First-principles data

Task: estimate the optB88-vdW//r2SCAN+rVV10 result for tricarbonyl(2,3-dimethylbutadiene)ruthenium adsorbed on bare NiSi(010) surface, indexed in Pnma with b as the shortest axis (1.13 nm² cell) (remark: not checked against measurements; a lower, reacted state exists; includes a rearrangement of the surface; the slab has a lower form).
Answer: molecular adsorption energy, E(surface + molecule) − E(surface) − E(molecule) -1.84 eV

Task: estimate the HSE06-D3(BJ)//r2SCAN+rVV10 result for MoF6 adsorbed on surface-chlorinated ($\bar{1}$11)-oriented monoclinic HfO$_{2}$ carrying 2.3 terminally bound and 6.9 bridge-bonded Cl per nm² (1.31 nm² cell) (remark: not checked against measurements; includes the strain of a crowded layer).
Answer: molecular adsorption energy, E(surface + molecule) − E(surface) − E(molecule) -0.41 eV